DFT results

HSE06 hybrid DFT run on CaLa2TiO6 (space group R-3) finished: mean atomic volume = 13.6 Å³/atom
HSE06 hybrid DFT run on γ'-molybdenum monocarbide, at p = 8 GPa finished: mean atomic volume = 10.0 Å³/atom
GGA-PBEsol run on Ru2 V1 (space group Immm), +0.8% biaxial strain parallel to (100) finished: mean atomic volume = 13.4 Å³/atom
HSE06 hybrid DFT run on beryllium peroxide (space group Pa-3) finished: mean atomic volume = 6.4 Å³/atom